Compound, Space group, Case, Method, Remark, Net moment [μB per atom], experiment
NbMnLiO4, "Imma, no. 74", -, r2SCAN, not the ground state, 0.67, -
NiClI, "R3m, no. 160", at 1 GPa, PBE+D3(BJ), -, 0.66, -
VHfSe4, "P4/mmm, no. 123", -, PBE+rVV10L, -, 0.33, -
PdNd2O4, "I4/mmm, no. 139", -, HSE06, -, 0.86, -
Mn2Ta Laves phase, -, -, PBEsol, doubtful, 0.07, -
η-diiron carbide, -, spins ferromagnetic, PBE, -, 1.00, Fe2C (ε): saturation moment per atom 1.15 μB
ferrosoferric oxide, "F-43m, no. 216", -, r2SCAN, -, 1.29, "Fe3O4 (magnetite, Fd-3m): saturation moment per atom 0.586 μB (0 K)"
Fe2PtNi, P2/m, "+3% uniaxial strain along [010], other dimensions held", WC, -, 1.67, -